Calculated properties

Within DFT (PBEsol), a (11-20) slab of ordered In$_{0.5}$Al$_{0.5}$Sb [P3m1] (6.7 Å film) is found to have an electron affinity of 4.52 eV.
The (010) surface of Al4P2AsSb [Cm] (6.1 Å film) was studied in hybrid DFT (HSE06) (remark: doubtful: the step to a band edge, which was taken from another method's bands, may not hold here), where its electron affinity equals 4.89 eV.
An ultrathin sheet of InGa$_5$Te$_6$ [Cm] (1 layer) was studied in r2SCAN+D4, where its electron affinity equals 3.53 eV.
A thin (11-20)-oriented layer of ordered In$_{0.5}$Ga$_{0.5}$N (about 8 Å thick (on the ordered crystal's own axes), with Bi for the outermost In) was studied in HSE06@PBE, where its electron affinity equals 2.97 eV.
A thin (11-20)-oriented layer of ordered Ga$_{0.5}$Al$_{0.5}$As (about 10 Å thick ({110} on the underlying cubic axes), with Sb for the outermost As) was studied in PBEsol+D3, where its electron affinity equals 4.32 eV.
A (0001) slab of AgCu$_3$O$_2$ [R-3m] (12.3 Å film) was studied in hybrid DFT (HSE06), where its electron affinity equals 4.14 eV.
The (101) surface of rutile MgF2 [P42/mnm] (10.3 Å film) was studied in DFT (r2SCAN), where its electron affinity equals 1.75 eV.
Within optB88-vdW, an ultrathin sheet of GeSb$_2$Te$_4$ [R3m] (1 layer) (remark: doubtful) is found to have an electron affinity of 4.91 eV.
An ultrathin sheet of VF$_4$ was studied in PW91, where its electron affinity equals 6.79 eV.
Within DFT (PBEsol), a (110) slab of ZrPtGe [F-43m] (8.7 Å film) is found to have an electron affinity of 3.94 eV.
A (001) slab of K2NiF4-type Ba$_2$PbO$_4$ (20.1 Å film) was studied in DFT (PBE), where its electron affinity equals 2.79 eV.
Within HSE06@PBE, a (11-20) slab of SrMg$_2$Bi$_2$ [P-3m1] (4.8 Å film) is found to have an electron affinity of 2.97 eV.
A (11-20) slab of ordered Cd$_{0.25}$Hg$_{0.25}$Zn$_{0.5}$S [P3m1] (7.9 Å film) was studied in DFT (PBEsol), where its electron affinity equals 4.20 eV.
Within DFT (PBEsol), a (11-20) slab of RbSbF$_6$ [R-3] (7.7 Å film) is found to have an electron affinity of 4.42 eV.
Within DFT (PBEsol), a (11-20) slab of ScAlCTe [R3m] (3.8 Å film) is found to have an electron affinity of 3.70 eV.
Within DFT-LDA, an ultrathin sheet of ZrPtS$_2$Se$_2$ [Pm] (1 layer) (remark: doubtful) is found to have an electron affinity of 5.51 eV.
Within DFT (PBE), a sheet of BiBr3 is found to have an electron affinity of 4.31 eV.
A (100) slab of ZnSnO$_3$ [C2/m] (19.0 Å film) was studied in PBE+D3, where its electron affinity equals 5.61 eV.
A (11-20) slab of InBAsBi [R3m] (4.1 Å film) was studied in DFT (PBE), where its electron affinity equals 3.96 eV.
A (10-10) slab of w-AlN (8.1 Å film) was studied in DFT (PBE), where its electron affinity equals 3.11 eV. Measurements on AlN (wurtzite, P63mc) find an electron affinity of 1.9 eV (298 K).
Within DFT (PBE), a (010) slab of M'-YTaO$_4$ [P2/c] (11.1 Å film) is found to have an electron affinity of 3.44 eV.
A (001) slab of rutile TiO$_2$ (7.4 Å film) was studied in DFT (r2SCAN), where its electron affinity equals 4.02 eV. In experiments on TiO2 (rutile, P42/mnm), the electron affinity is 4 eV.
Within PBE+D3(BJ), an ultrathin sheet of 2H-SnS$_2$ (1 layer) is found to have an electron affinity of 5.19 eV. As measured, SnS2 (P-3m1) has an electron affinity of 4.16 eV (single crystal, 300 K, slight surface contamination, possible band bending, XPS and IPES).
An ultrathin sheet of 1T-HfSe$_2$ (1 layer) was studied in r2SCAN+rVV10, where its electron affinity equals 4.93 eV.
A thin (10-10)-oriented layer of InAs (about 8 Å thick, with Sb for the outermost As) was studied in HSE06@PBE, where its electron affinity equals 3.78 eV.
An ultrathin sheet of ordered BiSbSe$_{0.5}$Te$_{2.5}$ [C2/m] (3 layers) was studied in HSE06@PBE, where its electron affinity equals 4.42 eV.
A (11-20) slab of ordered CdS$_{0.8}$Se$_{0.2}$ [R3m] (8.5 Å film) was studied in DFT (PBE), where its electron affinity equals 4.36 eV.
An ultrathin sheet of PAsO$_4$ was studied in HSE06@PBE, where its electron affinity equals 3.79 eV.
Within PBE+D3, the (10-10) surface of wurtzite InN [P63mc] (6.1 Å film) is found to have an electron affinity of 4.42 eV. Experimentally, InN (P63mc) has an electron affinity of 5.8 eV (approximate value).
An ultrathin sheet of ordered In$_{0.5}$Ga$_{0.5}$O [R3m] (2 layers) was studied in HSE06@PBE (remark: doubtful), where its electron affinity equals 5.61 eV.
The (11-20) surface of GaAlN2 [P3m1] (4.7 Å film) was studied in DFT (PBEsol), where its electron affinity equals 3.90 eV.
Within HSE06@PBE, an ultrathin sheet of BiSbTe$_3$ [C2/m] (1 layer) is found to have an electron affinity of 4.01 eV.